According to LC-ωPBE-D3(BJ)/SMD//B3LYP-D4, the aqueous cleavage of the Si-Si bond of SiH2-SiH2 in the ring SiH2(SiH2)4 (a cluster model of amorphous silicon) by F⁻ (3 further explicit waters, etchant at 1 mol/L, an alternative to the lowest path found, associative path) (remark: this method missed its lab check; rough, as a constrained structure stands in for a saddle) has a Gibbs energy of activation at 25 °C taken as the largest increase from the reactants or any preceding minimum of 100.7 kJ mol⁻¹.